Computed values

r2SCAN on HSE06 geometries predicts that La on Hf's site next to interstitial Li in monoclinic HfO2 in P21/c (charge +2, spin 1, about C1 symmetry, nucleus: Hf with 7 O at 2.04 to 2.20 Å and 1 Li at 2.51 Å, 2.08 Å from the atom with the most spin) has a Voronoi atomic spin population ρ of -0.017 electrons.

PBEsol on HSE06 geometries gives a substitutional rhodium impurity at the silicon site in 4H-carborundum (4H polytype, charge -1, spin 1, on the hexagonal site of Si, about Cs symmetry, nucleus: Si with 4 C at 1.85 to 1.89 Å, 3.08 Å from the atom with the most spin, mean of 2 alike) (remark: the ground state is unsure) a Voronoi atomic spin population ρ of 0.034 electrons.

PBEsol on HSE06 geometries predicts that a complex of a substitutional nitrogen impurity at the oxygen site and a substitutional titanium impurity at the zirconium site in m-zirconium oxide (charge 0, spin 1/2, on the O site with 3 Zr at a mean 2.09 Å, about C1 symmetry, nucleus: Zr with 6 O at 2.05 to 2.25 Å and 1 N at 2.18 Å, 2.18 Å from the atom with the most spin) (remark: this charge is never the stable one) has a Voronoi atomic spin population ρ of 0.005 electrons.

HSE06 hybrid DFT predicts that a complex of a substitutional boron atom and a substitutional selenium atom in c-elemental silicon (charge 0, spin 1/2, about Cs symmetry, nucleus: Si with 3 Si at 2.34 to 2.35 Å and 1 Se at 2.51 Å, 4.02 Å from the atom with the most spin) (remark: probably depends on the cell's size) has a Voronoi atomic spin population ρ of 0.096 electrons, an atomic s spin population ρs (PAW sphere) of 0.003 electrons, a p-orbital spin population in the atom's PAW sphere of 0.031 electrons and a d contribution to the site's PAW-sphere spin magnetisation of 0.001 electrons.